- Ti2CF2, neutral vacant Ti site (Va_{Ti}) in a sheet, 45-atom simulation cell: DFT (PBEsol) (remark: doubtful) work function φ 5.3 eV
- Ni12WRe2 (space group #87): HSE06 hybrid DFT E_form 0.1 eV per atom
- TlRbS (space group #160), neutral H interstitial (H_{i}), supercell size: 36 atoms, reference: pure elements: r2SCAN meta-GGA E_f 1.4 eV
- NbPt2 (space group Immm), Pb substituting for Nb, 1 in 9: r2SCAN meta-GGA cell parameter a 2.830 Å, unit cell dimension b 3.975 Å, c-axis lattice parameter 8.566 Å, average nearest-neighbor distance at the 12-coordinate dopant site 2.886 Å, ΔV_atom/V_atom 1.540 %
- Ge3SiC4(010) (space group #8), 6.5 Å thin film: DFT (PBEsol) work function φ 4.7 eV
- CoRh2Ru(110) (space group #123), 5.6 Å thin film: DFT-LDA work function φ 5.3 eV
- ZnPt2ScSr (space group #119), neutral interstitial Pt (Pt_{i}), supercell size: 25 atoms, reference: pure elements: optB88-vdW (remark: doubtful: it includes the strain energy of another functional's geometry) E_f 1.2 eV
- B2 AlNi (space group #221): DFT (PBEsol) density of states N(E) averaged over approximately E_F ± 0.4 eV 0.447 states/eV per atom
- AgAuLa6 (space group #12), Li dopant on an Ag site (Li_{Ag}), 1 out of 4: DFT (PBEsol) density of states N(E) averaged over approximately E_F ± 0.4 eV 1.213 states/eV per atom
- Ag2Te3(001) (space group #71), 5.0 Å thin film: DFT (PBEsol) work function φ 5.2 eV
- MgMnF4 (space group C2/c): DFT (PBEsol) maximum site-projected spin moment 4.358 μB
- Mg5Rh6Bi (space group Cmmm): DFT (PBEsol) elastic-constant Debye temperature T_D 391.6 K
- beta-SeO2 (space group Pmc21), Ir substituting for Se (site 2 of 2), 1 in 8: DFT-LDA net spin magnetisation per cell 1 μB, maximum site-projected spin moment 0.495 μB
- Ruddlesden-Popper ZrBa2O4, Pt dopant on a Zr site (Pt_{Zr}), 1 out of 5: MACE-MPA-0+D3(BJ) (machine-learned potential) substitution energy E_sub 8.4 eV
- Ga5P3As2 (space group #8), Te dopant on an As site (Te_{As}) (site 2 of 2), 1 out of 6: r2SCAN meta-GGA cell parameter a 13.12 Å, unit cell dimension b 3.936 Å, c-axis lattice parameter 9.634 Å, average nearest-neighbor distance at the 4-coordinate dopant site 2.682 Å, ΔV_atom/V_atom 2.189 %
- FeZrSb(11-20) (space group #186), 10.8 Å thin film: DFT-LDA calculated energy gap 0.0 eV